First-principles data

compound  space group  method  calculated E_g (direct) [eV]
C3H6O  P21/c  HSE06+D3(BJ)  5.333